Computed values

2H-AlN, P-for-N substitution, charge +1, 1 unpaired electron by r2SCAN -> P–Al distance to the 3 nearest Al neighbors 2.21 Å, harmonic phosphorus–aluminum stretch constant for the 3 closest aluminum atoms 11.9 eV/Å², separation between phosphorus and its 4th closest neighboring aluminum atom 2.39 Å, k_stretch(P–Al) for the 4th nearest Al 4.5 eV/Å²
zinc-blende AlAs [#216], P-for-As substitution, neutral by PBEsol -> P–Al distance to the 4 nearest Al neighbors 2.40 Å, harmonic phosphorus–aluminum stretch constant for the 4 closest aluminum atoms 5.6 eV/Å²